Simulation summary

ordered Ta0.5Nb0.5(113) (#65)
functional: DFT (r2SCAN)
surface formation energy: 2.71 J/m²

ScCu5Ga7(010) (#44)
functional: DFT (r2SCAN)
surface formation energy: 0.97 J/m²

BaAu2Bi2(11-1) (#11)
functional: DFT (r2SCAN)
surface formation energy: 0.44 J/m²

Rb4AuO4(001) (#87)
functional: DFT (r2SCAN)
surface formation energy: 0.31 J/m²

Ag2HgGeTeS3(111) (#8)
functional: DFT (r2SCAN)
surface formation energy: 0.27 J/m²

Ba2ZnO3 (Pnma), (012) surface
functional: DFT (r2SCAN)
surface formation energy: 0.64 J/m²

Mg2Zr5O12(10-2) (#1)
functional: DFT (r2SCAN)
surface formation energy: 1.11 J/m²

Zn5Al7(01-14) (#164)
functional: DFT (r2SCAN)
surface formation energy: 0.77 J/m²

La5Si3(0001) (#193)
functional: DFT (r2SCAN)
surface formation energy: 0.79 J/m²

Cu3HfTe4(311) (#215)
functional: DFT (r2SCAN)
surface formation energy: 0.49 J/m²

CoGe2 (Cmce), (210) surface, no spin
functional: DFT (r2SCAN)
surface formation energy: 1.21 J/m²

Tl2ErCl5(101) (#62)
functional: r2SCAN+rVV10
surface formation energy: 0.27 J/m²

TaRuB (Pmma), (001) surface
functional: DFT (r2SCAN)
surface formation energy: 3.17 J/m²

Ni7SnO16(01-12) (#164), NM calculation
functional: r2SCAN+U+rVV10
surface formation energy: 1.83 J/m²

Pb6InTe8(10-14) (#148)
functional: r2SCAN+rVV10
surface formation energy: 0.22 J/m²

Ag3CdIn(10-2) (#11)
functional: DFT (r2SCAN)
surface formation energy: 0.75 J/m²